Calculated properties

(0001)-oriented wurtzite-phase ZnO, surface-hydroxylated to 5.6 bridging OH groups/nm², surface Zn atom (bonded to 4 O; 1.3 Å below the adsorbate-free surface's top heavy atom; one of 3 alike) beside the adsorbed product of the step OH* + EtSH → SEt* + H2O, surface concentration Γ = 0.92 nm⁻² by r2SCAN ΔSCF on r2SCAN+rVV10 geometries (remark: its lab check passed, but had no case like this; the slab has an unscreened polarization field; the product may have lower forms) → ΔBE_final(Zn 2p3/2) vs. substrate peak 0.16 eV